Computed values

* CsCuS3Zr (space group Cmcm): r2SCAN shifted to the HSE06 gap calculated absorption onset relative to the band gap 0.03 eV, direct absorption edge (α = 10 μm⁻¹) 2.63 eV, optical absorption coefficient for vertical transitions at a wavelength of 589 nm 1.9 per μm, ideal PCE at 0.5 μm absorber thickness (direct transitions only) 28.2 %
* ordered LaZn2Sn0.5Ge1.5 (space group P-4m2): DFT-r2SCAN reflectivity (450 nm) 58 %, reflectivity (550 nm) 60 %, reflectivity (633 nm) 60 %, reflectivity (650 nm) 61 %
* ordered SrSe0.25S0.75 (space group P4/mmm): r2SCAN+rVV10 electron eff. mass (ab plane) 0.41 m_0, conduction-band effective mass along c 0.43 m_0
* Co4RhIr (space group Immm): DFT-r2SCAN unscreened free-carrier plasma energy ħω_p 5.16 eV, lowest bare plasma energy over all polarisations 4.59 eV, plasmonic figure of merit −ε′/ε″ at 633 nm 0.22, solar-weighted absorptance of an optically thick sample 33 %, luminous transmittance of a 10 nm thick film 12 %, hyperbolic window width 0.00 eV